Simulation summary

Formula; Space group; System; Functional; Remark; ε(0); experiment
Al2GaN3; P3m1; -; r2SCAN; -; 8.7; -
GeSi2O6; C2, #5; same cell size and shape as SnSi2O6; PBE; -; 5.1; -
c-Zr3N4; I-43d; -; PBEsol; doubtful; 38.2; Zr3N4 (amorphous): static permittivity 36 (film, grown by atomic layer deposition)
Ba2SrSeO6; R-3; on the lattice of Ba2SrTeO6; PBEsol; -; 27.3; -
wurtzite boron phosphide; -; under an applied pressure of 7.5 GPa; LDA; -; 9.4; BP (phase not stated) at ambient pressure: static permittivity 11 (zero frequency)
BSbO4; I41/amd; -; PBEsol; -; 12.2; -
Li2TaNbO6; R3; at 2 GPa; PBEsol; -; 39.5; -
silicon dioxide (SiO2); C2/c, #15; -; PBEsol; -; 4.0; SiO2 (amorphous, fused quartz): static permittivity 3.9 (at 1 MHz)
InGa2ScN4; P3m1, #156; uniaxially strained by +1% along [0001]; PBEsol; doubtful; 12.3; -
Mg2ZnO3; P-3m1, #164; (0001) biaxial strain, ε = -1.2%; LDA; -; 12.3; -
LuYO3; P3m1, #156; -; LDA; -; 17.6; -
SrBiSbO6; P312, #149; -; r2SCAN; -; 9.8; -
SnO2; P42/mnm; on the lattice of TiO2; PBEsol; doubtful; 12.6; unstrained SnO2 (cassiterite, P42/mnm): static permittivity 14 (natural mineral grains)
hexagonal gallium(III) nitride; -; (0001) biaxial strain, ε = +0.5%; PBEsol; -; 10.6; unstrained GaN (2H, P63mc): static permittivity 8.9
BiTeCl; P63mc; +1.5% biaxial strain in the (0001) plane; PBE+D3(BJ); doubtful; 25.5; -
ScH3O3; P6_3/m, #176; -; PBEsol; -; 19.0; -
bismuth selenochloride (BiSeCl); Pnma, #62; under an applied pressure of 1.5 GPa; PBE; -; 21.8; -
sulvanite-type Cu3TaSe4; P-43m; -; PBE; -; 7.1; -
half-Heusler HfNiSi; -; -; PBEsol; doubtful; 24.2; -
Sn2S3Se; P3m1, #156; under an applied pressure of 2 GPa; PBE+D3(BJ); doubtful; 17.7; -
aluminum nitride (AlN); Fm-3m, #225; -; PBEsol; -; 18.1; AlN (phase not stated): static permittivity 8.5 (ceramic, liquid-phase sintered)
rutile-type ZrO2; P42/mnm; -; RPBE; -; 51.2; ZrO2 (phase not stated): static permittivity 25 (approximate value)
PbZnSeTe; R3m; -; PBE; -; 12.0; -
rock-salt calcium selenide; Fm-3m, #225; +2.25% [001]/[110] shear strain; PBEsol; -; 12.0; unstrained CaSe (Fm-3m): static permittivity 7.8